Within r2SCAN meta-GGA, the (10-11) In3VO6 surface [R-3] (top layer O, then In and, on the other side, top layer O, then In, O and InO2) is found to have a mean surface energy of 1.20 J/m² and a mean tensile surface stress averaged over directions of 2.6 N/m.